Simulation summary

Mg2Zn16P6Se9 (F222) | r2SCAN+rVV10 | net spin moment 0.00 Bohr magnetons per atom
Be3ReO3N2H (Pm) | the RPA on parting layers (on PBEsol's orbitals, with r2SCAN+rVV10's spacing and relaxation) | RPA interlayer binding energy 69.9 meV Å⁻²
TaTi2N3 (Immm, No. 71) | r²SCAN | formation energy per atom -1.66 eV per atom
V2InLi3O8 (P1, No. 1) | r²SCAN | formation energy per atom -2.38 eV per atom